ordered Hf0.25Ti0.75O2 [#8], N substituting for O (NO) (site 1 of 8), on 1 of 24 sublattice sites by HSE06 -> computed gap between filled and empty levels 2.117 eV, net spin moment of the cell 1 μB, largest spin moment on one atom 0.564 μB
GaAlP2 [P3m1], (11-20) surface, 9.6 Å film by PBE+D3(BJ) (remark: doubtful: it includes the strain energy of another functional's geometry) -> surface energy 1.0 J/m2
FeNbS4 [#187] by rVV10 -> lattice constant a 3.303 Å, lattice constant c 11.72 Å
ordered FeSe0.5Te0.5(11-20) surface [#187], 4.0-Å-thick slab by LDA -> magnetic moment 1.7 μB/atom